{"formula": "the gas-phase reaction [BMe2(OiPr)]2 → 2 BMe2(OiPr)", "xc": "CCSD(T)//PBE0-D3(BJ)", "remark": "not checked against measurements; the dimer is a loose pair", "dissociation enthalpy at 298 K [kJ/mol]": 18.4}
{"formula": "the gas-phase reaction [Hf(NHMe)4]2 → 2 Hf(NHMe)4", "xc": "ωB97M-V//PBE0-D3(BJ)", "remark": "not checked against measurements", "dissociation enthalpy at 298 K [kJ/mol]": 175.8, "Gibbs energy of reaction at 298 K and 1 bar [kJ/mol]": 98, "Gibbs energy of reaction at 500 K and 1 bar [kJ/mol]": 47, "Gibbs energy of reaction at 700 K and 1 bar [kJ/mol]": -2}
{"formula": "gas-phase reaction [AlMe2(OMe)]2 → 2 AlMe2(OMe)", "xc": "ωB97M-V//PBE0-D3(BJ)", "remark": "not checked against measurements", "dissociation enthalpy at 298 K [kJ/mol]": 242.4, "Gibbs energy of reaction at 298 K and 1 bar [kJ/mol]": 182, "Gibbs energy of reaction at 500 K and 1 bar [kJ/mol]": 139, "Gibbs energy of reaction at 700 K and 1 bar [kJ/mol]": 98}
{"formula": "the gas-phase reaction [InPh3]2 → 2 InPh3", "xc": "PBE0-D3(BJ)", "remark": "not checked against measurements", "dissociation enthalpy at 298 K [kJ/mol]": 95.0, "reaction entropy at 298 K and 1 bar [J/(mol K)]": 197}
{"formula": "gas-phase reaction [RuCp(CO)2]2 → 2 RuCp(CO)2", "xc": "PBE0-D3(BJ)", "remark": "not checked against measurements", "dissociation enthalpy at 298 K [kJ/mol]": 208.7, "reaction entropy at 298 K and 1 bar [J/(mol K)]": 214}
{"formula": "gas-phase reaction [Sc(SiH3)3]2 → 2 Sc(SiH3)3", "xc": "PBE0-D3(BJ)", "remark": "not checked against measurements", "dissociation enthalpy at 298 K [kJ/mol]": 375.7, "reaction entropy at 298 K and 1 bar [J/(mol K)]": 292}
{"formula": "the gas-phase reaction [InH2(NH2)]2 → 2 InH2(NH2)", "xc": "ωB97M(2)//PBE0-D3(BJ)", "remark": "not checked against measurements", "dissociation enthalpy at 298 K [kJ/mol]": 211.1}
{"formula": "the gas-phase reaction Nb2Cl10 → 2 NbCl5", "xc": "RPBE//PBE0-D3(BJ)", "remark": "not checked against measurements", "dissociation enthalpy at 298 K [kJ/mol]": -34.0}
{"formula": "gas-phase reaction Sc2Br6 → 2 ScBr3", "xc": "r2SCAN+rVV10//PBE0-D3(BJ)", "remark": "not checked against measurements", "dissociation enthalpy at 298 K [kJ/mol]": 194.0}
{"formula": "gas-phase reaction Mo2I8 → 2 MoI4", "xc": "RPBE//PBE0-D3(BJ)", "remark": "not checked against measurements; a ground state's spin is unsure", "dissociation enthalpy at 298 K [kJ/mol]": -27.7}
{"formula": "gas-phase reaction [BaH2]2 → 2 BaH2", "xc": "PBE0-D3(BJ)", "remark": "not checked against measurements", "dissociation enthalpy at 298 K [kJ/mol]": 235.5, "reaction entropy at 298 K and 1 bar [J/(mol K)]": 182}
{"formula": "the gas-phase reaction [GaH2(OtBu)]2 → 2 GaH2(OtBu)", "xc": "PBE0-D3(BJ)", "remark": "not checked against measurements", "dissociation enthalpy at 298 K [kJ/mol]": 194.0, "reaction entropy at 298 K and 1 bar [J/(mol K)]": 210}
{"formula": "gas-phase reaction [AlMe2I]2 → 2 AlMe2I", "xc": "ωB97M-V//PBE0-D3(BJ)", "dissociation enthalpy at 298 K [kJ/mol]": 113.8, "Gibbs energy of reaction at 298 K and 1 bar [kJ/mol]": 56, "Gibbs energy of reaction at 500 K and 1 bar [kJ/mol]": 17, "Gibbs energy of reaction at 700 K and 1 bar [kJ/mol]": -21}
{"formula": "the gas-phase reaction Mo2O2Cl6 → 2 MoOCl3", "xc": "ωB97M(2)//PBE0-D3(BJ)", "remark": "not checked against measurements; a ground state's spin is unsure", "dissociation enthalpy at 298 K [kJ/mol]": 127.1}
{"formula": "gas-phase reaction [Ti(OiPr)4]2 → 2 Ti(OiPr)4", "xc": "ωB97M(2)//PBE0-D3(BJ)", "remark": "not checked against measurements", "dissociation enthalpy at 298 K [kJ/mol]": 99.6}
{"formula": "gas-phase reaction [Mo(OH)5]2 → 2 Mo(OH)5", "xc": "PBE0-D3(BJ)", "remark": "not checked against measurements; a ground state's spin is unsure", "dissociation enthalpy at 298 K [kJ/mol]": 64.4, "reaction entropy at 298 K and 1 bar [J/(mol K)]": 219}